GGA-PBEsol gives Co2Ni2Ga3Hg [Fmmm] a ΔH_mix relative to CoNiGa2 (P4/mmm) and CoNiHg2 (P4/mmm) of 62.74 meV/atom, a ν (Hill average) of 0.377, an aggregate compressional wave velocity VP of 4.697 km/s, a polycrystalline shear wave velocity of 2.090 km/s and a Debye temperature from elastic constants of 301.8 K.
r2SCAN+rVV10 gives CoNiGaHg [Pmmm] (remark: doubtful: it includes the strain energy of another functional's geometry) a ΔH_mix relative to CoNiGa2 (P4/mmm) and CoNiHg2 (P4/mmm) of 150.0 meV/atom.